First-principles data

crystal; functional; remark; D_0 [eV]
GeHBr + H channel of gas-phase GeH2Br dissociation; B2GP-PLYP-D3(BJ)//ωB97X-D3(BJ); not checked against measurements; 1.87
cleavage of the PCl2–SH bond in gas-phase PCl2(SH); B2GP-PLYP-D3(BJ)//ωB97X-D3(BJ); not checked against measurements; 2.56
the gas-phase dissociation CFI → CI + F; CCSD(T)//ωB97X-D3(BJ); not checked against measurements; 4.87
gas-phase dissociation Ta(iPr)F4 → TaF4 + iPr; PBE0-D3(BJ)//ωB97X-D3(BJ); not checked against measurements; 2.62
the gas-phase dissociation SnMe3Br → SnMe2Br + CH3; PBE0-D3(BJ)//ωB97X-D3(BJ); not checked against measurements; 2.83
SiH2I + H channel of gas-phase SiH3I dissociation; r2SCAN-D4//ωB97X-D3(BJ); not checked against measurements; 3.60
gas-phase dissociation Hf(NMe2)(OMe) → Hf(OMe) + NMe2; r2SCAN-D4//ωB97X-D3(BJ); not checked against measurements; 3.58
gas-phase dissociation ZnEtCl → ZnEt + Cl; r2SCAN-D4//ωB97X-D3(BJ); not checked against measurements; 4.61
SiCl3 + F channel of gas-phase SiFCl3 dissociation; PBE0-D3(BJ)//ωB97X-D3(BJ); not checked against measurements; 6.33
the gas-phase dissociation SnEt3Cl → SnEt3 + Cl; r2SCAN-D4//ωB97X-D3(BJ); not checked against measurements; 4.22
TaF2 + F channel of gas-phase TaF3 dissociation; CCSD(T)//ωB97X-D3(BJ); "not checked against measurements; a ground state's spin is unsure"; 6.60
separation of gas-phase In(CF3) into neutral In and CF3 fragments; B2GP-PLYP-D3(BJ)//ωB97X-D3(BJ); not checked against measurements; 2.43
gas-phase dissociation AlPhCl2 → AlCl2 + Ph; PBE0-D3(BJ)//ωB97X-D3(BJ); not checked against measurements; 3.86
GaH + Cl channel of gas-phase GaHCl dissociation; PBE0-D3(BJ)//ωB97X-D3(BJ); not checked against measurements; 3.01
SF + F channel of gas-phase SF2 dissociation; PBE0-D3(BJ)//ωB97X-D3(BJ); not checked against measurements; 3.74
the gas-phase dissociation BCl2Br → BCl2 + Br; B2GP-PLYP-D3(BJ)//ωB97X-D3(BJ); not checked against measurements; 4.22